{"formula": "Sn6Ge", "sg": "C2/c", "xc": "r2SCAN", "volume [A^3/atom]": 33.4}
{"formula": "ordered BiSbTe₀.₅Se₂.₅", "sg": "No. 11", "xc": "r2SCAN+rVV10", "density [g/cm^3]": 6.75, "energy relative to the most stable decomposition products [meV per atom]": 21, "cohesive energy of the solid [eV per atom]": 2.99}